Calculated properties

Q: What does DFT (r2SCAN) give for TbPdTl (P-62m, no. 189)?
A: The maximum ρλ over the transport axes is 32.2 ×10⁻¹⁶ Ω m².

Q: What does DFT (r2SCAN) give for CaRhAl4 (Pmma, no. 51)?
A: The maximum ρλ over the transport axes is 29.6 ×10⁻¹⁶ Ω m².

Task: estimate the DFT (r2SCAN) result for RuV4S8 (P6_3/mmc, no. 194).
Answer: maximum ρλ over the transport axes 98.5 ×10⁻¹⁶ Ω m² and spin polarization of the current 18 %

Task: estimate the DFT (r2SCAN) result for MnRhIrPt (Pmmm, no. 47).
Answer: maximum ρλ over the transport axes 10.7 ×10⁻¹⁶ Ω m²

Task: estimate the r²SCAN+rVV10 result for Rb12KO7 (R-3, no. 148).
Answer: maximum ρλ over the transport axes 427 ×10⁻¹⁶ Ω m² and spin polarization of the current -100 %

Task: estimate the DFT (r2SCAN) result for NiCu4Zn4 (I4/mmm, no. 139).
Answer: maximum ρλ over the transport axes 7.86 ×10⁻¹⁶ Ω m²

Q: What does DFT (r2SCAN) give for Ag2Au3Sn2 (P-1, no. 2)?
A: The maximum ρλ over the transport axes is 16.4 ×10⁻¹⁶ Ω m².

Q: What does DFT (r2SCAN) give for ZrRh4Si2 (Pnma, no. 62)?
A: The maximum ρλ over the transport axes is 69.4 ×10⁻¹⁶ Ω m².

Q: What does r²SCAN+U give for BaFeRuO6 (P312, no. 149)?
A: The maximum ρλ over the transport axes is 974 ×10⁻¹⁶ Ω m².

Q: What does DFT (r2SCAN) give for MgTiRhIn (P4mm, no. 99)?
A: The maximum ρλ over the transport axes is 45.9 ×10⁻¹⁶ Ω m².

Task: estimate the DFT (r2SCAN) result for Ir4ZnB3 (Pmmm, no. 47).
Answer: maximum ρλ over the transport axes 29.4 ×10⁻¹⁶ Ω m²

Q: What does DFT (r2SCAN) give for Nb14RhPd (Cmmm)?
A: The maximum ρλ over the transport axes is 13.2 ×10⁻¹⁶ Ω m².

Task: estimate the DFT (r2SCAN) result for SmCrB4 (Pbam, no. 55).
Answer: maximum ρλ over the transport axes 217 ×10⁻¹⁶ Ω m²

Task: estimate the DFT (r2SCAN) result for VMoRu (P4/nmm, no. 129).
Answer: maximum ρλ over the transport axes 13.0 ×10⁻¹⁶ Ω m²

Q: What does DFT (r2SCAN) give for BaCu2Ge (Pmmn)?
A: The maximum ρλ over the transport axes is 75.1 ×10⁻¹⁶ Ω m².

Task: estimate the DFT (r2SCAN) result for Sc3Fe (Cmcm).
Answer: maximum ρλ over the transport axes 57.4 ×10⁻¹⁶ Ω m²

Q: What does DFT (r2SCAN) give for ScZr5N4 (C2/m)?
A: The maximum ρλ over the transport axes is 38.6 ×10⁻¹⁶ Ω m².

Q: What does DFT (r2SCAN) give for CuAg2Ga8 (Immm, no. 71)?
A: The maximum ρλ over the transport axes is 20.0 ×10⁻¹⁶ Ω m².

Task: estimate the DFT (r2SCAN) result for Sr2Ni4ZnAs3 (P-4m2, no. 115).
Answer: maximum ρλ over the transport axes 29.3 ×10⁻¹⁶ Ω m²

Task: estimate the DFT (r2SCAN) result for Au2InGa2 (P6_3/mmc, no. 194).
Answer: maximum ρλ over the transport axes 23.8 ×10⁻¹⁶ Ω m²

Q: What does r²SCAN+U+rVV10 give for Cu2NpI6 (C2/m, no. 12)?
A: The maximum ρλ over the transport axes is 583 ×10⁻¹⁶ Ω m² and the spin polarization of the current is 87 %.

Task: estimate the DFT (r2SCAN) result for HfZr2C3 (C2/m, no. 12).
Answer: maximum ρλ over the transport axes 31.6 ×10⁻¹⁶ Ω m²

Task: estimate the DFT (r2SCAN) result for Ta3InB2 (P6_3/mmc, no. 194).
Answer: maximum ρλ over the transport axes 26.4 ×10⁻¹⁶ Ω m²

Q: What does DFT (r2SCAN) give for Ba2Ca3Pt2 (C2/m, no. 12)?
A: The maximum ρλ over the transport axes is 43.6 ×10⁻¹⁶ Ω m².

Task: estimate the DFT (r2SCAN) result for BaRh3Si6 (Cmcm, no. 63).
Answer: maximum ρλ over the transport axes 117 ×10⁻¹⁶ Ω m²

Task: estimate the DFT (r2SCAN) result for YNi3Si3 (I4/mmm, no. 139).
Answer: maximum ρλ over the transport axes 27.6 ×10⁻¹⁶ Ω m²

Task: estimate the DFT (r2SCAN) result for Au2InAl (P21/m).
Answer: maximum ρλ over the transport axes 19.4 ×10⁻¹⁶ Ω m²

Task: estimate the DFT (r2SCAN) result for NbO2 (I4_1/amd, no. 141).
Answer: maximum ρλ over the transport axes 74.2 ×10⁻¹⁶ Ω m²

Q: What does DFT (r2SCAN) give for Zr2V2FeCo (Amm2, no. 38)?
A: The maximum ρλ over the transport axes is 46.8 ×10⁻¹⁶ Ω m².

Q: What does DFT (r2SCAN) give for LaRh2Al3 (Cmcm, no. 63)?
A: The maximum ρλ over the transport axes is 19.8 ×10⁻¹⁶ Ω m².

Task: estimate the DFT (r2SCAN) result for Co2NiCuN (P4/mmm, no. 123).
Answer: maximum ρλ over the transport axes 16.7 ×10⁻¹⁶ Ω m² and spin polarization of the current 30 %

Q: What does DFT (r2SCAN) give for MoIr2Zn (P4/mmm, no. 123)?
A: The maximum ρλ over the transport axes is 9.64 ×10⁻¹⁶ Ω m².